First-principles data

the reaction CO2* → CO* + O* on Mo(110) precovered with 5.3 C per nm², 1.12 nm² cell
functional: harmonic transition-state theory on RPBE//rev-vdW-DF2
remark: the surface itself rearranges; the layer rearranges into a lower form than its reference; the layer has a lower arrangement that the search missed
log10 of the site-normalized backward rate constant in s⁻¹ at unit coverages, 300 °C: -2.1

the reaction AlCl3* + CuI* → AlCl3I* + Cu* on Al-terminated θ-CuAl2(001)
functional: harmonic transition-state theory on optB88-vdW//rev-vdW-DF2
remark: the same calculation in rev-vdW-DF2 missed its lab check on barriers; the surface itself rearranges
log10 of the site-normalized backward rate constant in s⁻¹ at unit coverages, 300 °C: 9.0

dissociation of adsorbed Si$_{3}$H$_{8}$ into adsorbed SiH$_{3}$SiHSiH$_{3}$ and adsorbed H on the Si-terminated (021) surface of C49-TiSi$_{2}$ (indexed with a < c < b)
functional: harmonic transition-state theory on optB88-vdW//rev-vdW-DF2
remark: the same calculation in rev-vdW-DF2 missed its lab check on barriers; further bonds break past the saddle
log10 of the site-normalized backward rate constant in s⁻¹ at unit coverages, 300 °C: 4.8
log10 of the reactive uptake coefficient per gas-surface collision at T = 300 °C: 0.0

the reaction Ru(PhEt)(chd)* → Ru(cyclo[CH2CHCHCHCHCH])(PhEt)* + H* on Ru(10-15), PhEt: ethylbenzene, chd: 1,3-cyclohexadiene
functional: harmonic transition-state theory on optB88-vdW//rev-vdW-DF2
remark: the same calculation in rev-vdW-DF2 missed its lab check on barriers
log10 of the site-normalized backward rate constant in s⁻¹ at unit coverages, 300 °C: 7.0
log10 of the reactive uptake coefficient per gas-surface collision at T = 300 °C: 0.0

SiBrN(CH$_{3}$)$_{2}$* dissociation to N(CH$_{3}$)$_{2}$* + SiBr* on Si-terminated MoSi$_{2}$(112) (tetragonal phase)
functional: harmonic transition-state theory on optB88-vdW//rev-vdW-DF2
remark: the same calculation in rev-vdW-DF2 missed its lab check on barriers; the surface itself rearranges
log10 of the site-normalized backward rate constant in s⁻¹ at unit coverages, 300 °C: 10.7

the reaction COOH* → CO2* + H* on Si-terminated TaSi2(10-12)
functional: harmonic transition-state theory on rev-vdW-DF2
remark: this method missed its lab check on barriers; the surface itself rearranges
log10 of the site-normalized backward rate constant in s⁻¹ at unit coverages, 300 °C: 6.0

Mo(NH)Cl$_{3}$* dissociation to MoCl$_{3}$* + NH* on β-Mo$_{2}$N(001) (Mo/N termination)
functional: harmonic transition-state theory on r2SCAN+rVV10//rev-vdW-DF2
remark: the same calculation in rev-vdW-DF2 missed its lab check on barriers; a much lower path may exist
log10 of the site-normalized backward rate constant in s⁻¹ at unit coverages, 300 °C: 4.4

Langmuir–Hinshelwood step Si$_{2}$H$_{6}$* + Cl* → SiH$_{3}$SiH$_{2}$* + HCl* on the (111) surface of Rh precovered with 4.0 Cl per nm², A = 1.01 nm²
functional: harmonic transition-state theory on RPBE//rev-vdW-DF2
remark: an adsorbed state may be short-lived; a bond is so stretched that an adsorbate may be little more than its pieces; the path may rise further; only an estimate, as no saddle converged; further bonds break past the saddle
log10 of the site-normalized backward rate constant in s⁻¹ at unit coverages, 300 °C: -2.4

the reaction Si2H6* → SiH3SiH2* + H* on Cu(111)
functional: harmonic transition-state theory on rev-vdW-DF2
remark: this method missed its lab check on barriers; it probably has a faster way to split
log10 of the site-normalized backward rate constant in s⁻¹ at unit coverages, 300 °C: 11.5
log10 of the reactive uptake coefficient per gas-surface collision at T = 300 °C: 0.0

reaction iPr-dad* → 2 CH3CH(CH3)NCH* on Ni/Si-terminated NiSi(111), iPr-dad: 1,4-diisopropyl-1,4-diazabutadiene
functional: harmonic transition-state theory on optB88-vdW//rev-vdW-DF2
remark: the same calculation in rev-vdW-DF2 missed its lab check on barriers; the barrier may be too low, as DFT didn't follow the whole path
log10 of the site-normalized backward rate constant in s⁻¹ at unit coverages, 300 °C: 6.5
log10 of the reactive uptake coefficient per gas-surface collision at T = 300 °C: 0.0

surface reaction SiC(CH$_{3}$)(NCH$_{3}$)$_{2}$(ads) → Me-amd(ads) + Si(ads) on Ir(111), Me-amd: N,N'-dimethylacetamidinate
functional: harmonic transition-state theory on RPBE//rev-vdW-DF2
remark: no saddle was found on the path
log10 of the site-normalized backward rate constant in s⁻¹ at unit coverages, 300 °C: -14.3

elementary step Al(C$_{2}$H$_{5}$)$_{3}$F* + TiF$_{3}$* → Al(C$_{2}$H$_{5}$)$_{2}$F* + Ti(C$_{2}$H$_{5}$)F$_{3}$* on the Al-terminated (110) surface of γ-TiAl
functional: harmonic transition-state theory on RPBE//rev-vdW-DF2
log10 of the site-normalized backward rate constant in s⁻¹ at unit coverages, 300 °C: 2.0

surface reaction Ti(CH$_{3}$CH(CH$_{2}$)CH$_{3}$)Br$_{3}$(ads) → TiBr$_{3}$(ads) + CH$_{3}$CH(CH$_{2}$)CH$_{3}$(ads) on Al-terminated Al$_{3}$Ti(110)
functional: harmonic transition-state theory on optB88-vdW//rev-vdW-DF2
remark: the same calculation in rev-vdW-DF2 missed its lab check on barriers; the program warned about an electronic state
log10 of the site-normalized backward rate constant in s⁻¹ at unit coverages, 300 °C: 8.9

the reaction AlI3* + NiCl2* → AlClI3* + NiCl* on Al/Ni-terminated NiAl(110)
functional: harmonic transition-state theory on rev-vdW-DF2
remark: this method missed its lab check on barriers; an adsorbate has partly split; close to its periodic image, so may depend on the cell's size; only an estimate, as no saddle converged; further bonds break past the saddle
log10 of the site-normalized backward rate constant in s⁻¹ at unit coverages, 300 °C: 6.3

NO* dissociation to N* and O* on the Si-terminated CoSi$_{2}$(111) surface
functional: harmonic transition-state theory on rev-vdW-DF2
remark: this method missed its lab check on barriers; the surface itself rearranges
log10 of the site-normalized backward rate constant in s⁻¹ at unit coverages, 300 °C: -3.0